{"compound": "MgGa₂GeO₆", "space_group": "C2/c, #15", "method": "SevenNet-l3i5+D3(BJ) (machine-learned potential)", "heat of formation [eV atom⁻¹]": -1.96}
{"compound": "Cs₃Rb₃Bi₂", "space_group": "P3m1, #156", "method": "DFT (PBEsol)", "elastic constant C33 [GPa]": 20.67, "elastic constant C44 [GPa]": 3.64, "VRH Poisson's ratio": 0.287, "polycrystalline longitudinal sound velocity [km/s]": 1.932, "S-wave velocity of the polycrystalline material [km/s]": 1.056, "θ_D^el [K]": 93.54}
{"compound": "SrCa4Au2", "system": "(001) film, about 8 Å thick (on the ordered crystal's own axes), with Ba for the outermost Ca", "method": "DFT (PBEsol)", "N(E) within ~0.2 eV of E_F [states/eV per atom]": 0.848}
{"compound": "Ti₄CuSi₄ (010) surface", "space_group": "C2/m, #12", "system": "7.2 Å slab", "method": "DFT (PBEsol)", "N(E) within ~0.2 eV of E_F [states/eV per atom]": 0.972}
{"compound": "Ba₂YPdO₆", "space_group": "Fm3̄m, #225", "method": "DFT (r2SCAN)", "remark": "doubtful: the average over energy may be far from the value at the Fermi level itself, and can even change the other way", "N(E) within ~0.4 eV of E_F [states/eV per atom]": 0.757}
{"compound": "In₂AsBi", "space_group": "P4̄m2, #115", "system": "neutral In antisite on the As site, simulation box of 32 atoms", "method": "DFT (r2SCAN)", "mean outward NN displacement Δr around the defect [Å]": 0.108, "largest host-atom relaxation distance [Å]": 0.263}
{"compound": "CsAuI₄O₁₂", "space_group": "C2, #5", "system": "N-on-O substitution (site 3 of 6), x_N = 8.33%", "method": "PBEsol+SOC", "net magnetic moment of the simulation cell (spin only) [Bohr magnetons]": 0.994, "maximum local spin moment [Bohr magnetons]": 0.541, "maximum absolute m_orb over all atomic sites [Bohr magnetons]": 0.012}
{"compound": "Co₃Ni₄Al₇", "space_group": "Pm, #6", "method": "r2SCAN+rVV10", "N(E) within ~0.4 eV of E_F [states/eV per atom]": 0.512}
{"compound": "TaNb₅AsP₅", "space_group": "P1, #1", "system": "neutral P self-interstitial, 48-atom cell, μ_i = μ_i(pure element)", "method": "MACE-MPA-0 (machine-learned potential)", "energy of formation [eV]": 2.04}
{"compound": "Ta₅GaB₂", "space_group": "Fmmm, #69", "system": "neutral Ga antisite on the Ta site (14-fold site), 32-atom cell, μ_i = μ_i(pure element)", "method": "DFT (PBEsol)", "energy of formation [eV]": 1.19}
{"compound": "K3Cl2I", "space_group": "P-3m1", "system": "(11-20) surface, 11.4 Å film", "method": "DFT (r2SCAN)", "ionization potential (IP) [eV]": 5.46}
{"compound": "zinc-blende MgSe", "space_group": "F-43m", "system": "Cr substituting for Mg, 1 in 27", "method": "r2SCAN+rVV10", "net magnetic moment of the simulation cell (spin only) [Bohr magnetons]": 4, "maximum local spin moment [Bohr magnetons]": 3.667}
{"compound": "Zr₂TiSn₂Se₁₀", "space_group": "C2/m, #12", "system": "2D form, thickness 1 layer", "method": "r2SCAN+D3(BJ)", "conduction band minimum below the vacuum level [eV]": 5.45}
{"compound": "NbW8", "space_group": "I4/mmm", "system": "(100) surface, 19.0 Å film", "method": "HSE12", "N(E) within ~0.2 eV of E_F [states/eV per atom]": 0.422}
{"compound": "PbSnS2", "space_group": "Pmmn", "system": "(010) surface, 8.8 Å film", "method": "WC", "remark": "doubtful: it includes the strain energy of another functional's geometry", "surface energy [J/m2]": 0.28}
{"compound": "Cd₅ZnS₄Se₂", "space_group": "Pmm2, #25", "system": "Hg-on-Cd substitution (next to 2 S and 2 Se), 1 in every 20 substituted", "method": "DD-RSH-CAM", "theoretical maximum gap around the Fermi energy [eV]": 2.305, "theoretical energy gap between occupied and unoccupied states [eV]": 2.305}
{"compound": "PtZn₃", "space_group": "I4/mmm, #139", "system": "Pd-on-Pt substitution, 1 in every 9 substituted", "method": "DFT (PBEsol)", "N(E) within ~0.4 eV of E_F [states/eV per atom]": 0.228}
{"compound": "NiCuZnAl (110) surface", "space_group": "F4̄3m, #216", "system": "8.2 Å slab", "method": "DFT (r2SCAN)", "surface energy [J/m2]": 1.53}
{"compound": "YPd₈Cu₄", "space_group": "C2/m, #12", "system": "neutral vacancy on the Pd sublattice (14-fold site), simulation box of 26 atoms", "method": "DFT (r2SCAN)", "N(E) within ~0.4 eV of E_F [states/eV per atom]": 0.723}
{"compound": "Zr₃TaC₂N₂", "space_group": "R3̄m, #166", "system": "neutral N antisite on the C site, simulation box of 32 atoms", "method": "DFT (r2SCAN)", "mean outward NN displacement Δr around the defect [Å]": 0.028, "largest host-atom relaxation distance [Å]": 0.042}
{"compound": "FeCoNi₂Pt₄", "space_group": "I4/mmm, #139", "method": "DFT (r2SCAN)", "polycrystalline longitudinal sound velocity [km/s]": 4.586, "S-wave velocity of the polycrystalline material [km/s]": 2.185, "θ_D^el [K]": 307.9}
{"compound": "Mg₂AgGaS₄", "space_group": "I4̄2m, #121", "method": "DFT (PBEsol)", "heat of formation [eV atom⁻¹]": -0.97}
{"compound": "MgHgTe₂", "space_group": "Pmn2₁, #31", "method": "hybrid DFT (HSE06)", "theoretical E_gap [eV]": 1.30}
{"compound": "Mn₂Ga₂AlIn", "space_group": "Amm2, #38", "method": "hybrid DFT (HSE06)", "magnetic moment [μ_B/atom]": 1.18}